Computed values

Formula & Space group & Case & Theory & Remark & Result \\
\hline
wurtzite AlN & P63mc & B on Al's site next to Si on Al's site, in its lowest form at each charge & HSE06 & not checked against measurements & P_min (q = 0), lowest principal value of the elastic dipole tensor P_ij (P > 0 for expansion) -16.0 eV; P_2 (q = 0), elastic dipole tensor eigenvalue with P_1 ≤ P_2 ≤ P_3 (positive for expansion) -13.1 eV; elastic dipole tensor, max. principal value (q = 0, > 0 for expansion) -1.1 eV \\
rutile tin dioxide & No. 136 & Sc_{Sn}, direction-averaged, q = -1, n_def = 1e20 cm⁻³, carrier-phonon scattering not included & HSE06 (partly with r2SCAN force constants) + T-matrix and Boltzmann transport & the same calculation in r2SCAN missed its lab check on dopants that give free carriers; the defect's scattering is probably a little low & κ_L reduction at room temperature 11 %; 300 K thermal resistivity rise due to defects 2.6 m K/kW \\
silyl-transfer reaction ZnCl₂ + SiHCl₃ → Zn(SiCl₃)Cl + HCl in the gas phase & - & - & ωB97M-V//ωB97X-D3(BJ) & not checked against measurements & enthalpy of reaction at 298 K 88.8 kJ/mol; Gibbs free energy of reaction at 100 °C and 1 bar 89.9 kJ/mol; Gibbs free energy of reaction at 200 °C and 1 bar 90.7 kJ/mol; Gibbs free energy of reaction at 300 °C and 1 bar 91.5 kJ/mol; Gibbs free energy of reaction at 400 °C and 1 bar 92.3 kJ/mol \\
COH* dissociation into OH* and C* on the Al-terminated Al₃Ta(110) surface & - & - & harmonic transition-state theory on RPBE//rev-vdW-DF2 & a lower minimum than the products' lies just after the saddle & base-10 logarithm of the per-site reverse rate constant in s⁻¹ at 300 °C and unit coverages -1.9 \\
SiHF₃ adsorbate on NiSi₂(111), Si-terminated & - & - & rev-vdW-DF2 & - & maximum F-Si bond length within the adsorbate 1.59 angstrom; Si–H bond length in the adsorbate 1.47 angstrom \\
β-gallium oxide & No. 12 & Oᵢ–Oᵢ pair, charge -1, spin 1/2, about Ci symmetry, nucleus: Ga with 6 O at 1.92 to 2.08 Å, 4.4 Å from the atom with the most spin, mean of 2 alike & PBEsol on HSE06 geometries & this charge is never the stable one & ⁶⁹Ga quadrupolar coupling constant C_Q 10.5 MHz; integrated spin magnetization in the atom's Voronoi volume 0.002 electrons \\
transition state of the gas-phase reaction HfCpCl3 + Si(NH2)(OSiH3)3 → Hf(NH2)CpCl2 + SiCl(OSiH3)3 & - & singlet path; second reactant: a molecular model of an amino group on oxide; surface modeled: silicon oxynitride & ωB97X-D3(BJ) & another of the model's groups binds in the highest saddle, which may lie too low & r(Hf–Cl) for the bond being broken 2.75 angstrom; order of the breaking hafnium-chlorine bond from Mayer analysis 0.45; r(Si–N) for the bond being broken 1.89 angstrom; order of the breaking silicon-nitrogen bond from Mayer analysis 0.93; bond-forming Hf···N distance 2.27 angstrom; Mayer bond order of the developing hafnium–nitrogen bond 0.60 \\
MoNBr₂* dissociation to MoNBr* and Br* on the Mo/N termination of β-Mo₂N(001) & - & - & rev-vdW-DF2 & this method missed its lab check; the saddle has no imaginary mode on a rigid slab; an earlier saddle may be higher & activation energy from the adsorbed reactant 0.16 eV \\
nickel monoaluminide & No. 221 & (210) face, outer planes as cut: Ni/Al/Ni/Al at depths of 0.0/0.6/1.3/1.9 Å & RPBE//rev-vdW-DF2 & not checked against measurements & surface energy γ (at mid-range chemical potentials) 1.93 J m⁻² \\
monoclinic hafnium oxide & No. 14 & Naᵢ, at the energy minimum of the migration path & HSE06 & a rival form or path lies close; not checked against measurements & lowest principal value of the force dipole tensor at defect charge q = +1, Fermi level at the top of the valence band (positive when it dilates the crystal) 3.1 eV; elastic dipole tensor, middle principal component, q = +1, E_F at VBM, positive if the defect expands the lattice 11.1 eV; maximum eigenvalue of the elastic dipole tensor P_ij for q = +1 and E_F = E_VBM (positive = expansive) 14.5 eV \\
Si(110), with one F on each top Si atom & - & etch step (*Si)(*SiF)SiF2 + H(g) → (*Si)SiHF2 + *SiF• (H• breaking the Si-Si chain bond; once the site has reacted with 1 F2), 1.25 nm² cell & HSE06-D3(BJ)//r2SCAN+rVV10 with a CCSD(T) cluster correction & not checked against measurements & ΔE (separated reactants → product) -1.26 eV \\
electron-induced heterolytic cleavage C₂HF → C₂H⁺ + F⁻ in the gas phase & - & parent molecule: fluoroacetylene & ωB97M-V//ωB97X-D3(BJ) & not checked against measurements & thermochemical threshold E_th(0 K) 13.84 eV \\
single Na impurity atom in glassy SiOₓ with x = 1.75 & - & defect charge +1, E_F at mid-gap, mean over cells (lowest-energy site in each) & r2SCAN & not checked against measurements; the glass is a bond-switching model & E_sol vs. bulk Na -1.03 eV; formation energy with μ_Na set to the energy of an isolated Na atom -2.11 eV \\
SiH4 adsorbed on bare Ni(100) & - & coverage 1.04 per nm², reacted: split into SiH (on Ni) and 3 × H (on Ni), 3 Si-H bonds opened & r2SCAN+rVV10 & - & Bader charge of the adsorbate, summed over its original atoms -0.19 e; change in surface work function due to the adsorbate -0.09 eV; magnitude of the net Hirshfeld spin moment on the adsorbate 0.14 Bohr magnetons \\
gaseous ZnEt2(OMe2) & - & name: (dimethyl ether)diethylzinc & PBE0-D3(BJ)//ωB97X-D3(BJ) & not checked against measurements; more diffuse functions might bind the anion more; the ion is at best metastable; a dipole-bound anion wouldn't show in this basis & AEA (anion consists of loosely bound fragments) -0.42 eV \\
reaction CNH2* → NH2* + C* on Si-terminated hexagonal MoSi2(10-11) & - & - & harmonic transition-state theory on rev-vdW-DF2 & this method missed its lab check on barriers & lg(k_fwd/s⁻¹) at 200 °C -1.0; lg(k_fwd/s⁻¹) at 300 °C 1.4; lg(k_fwd/s⁻¹) at 400 °C 3.1; base-10 logarithm of the per-site reverse rate constant in s⁻¹ at 300 °C and unit coverages -7.1 \\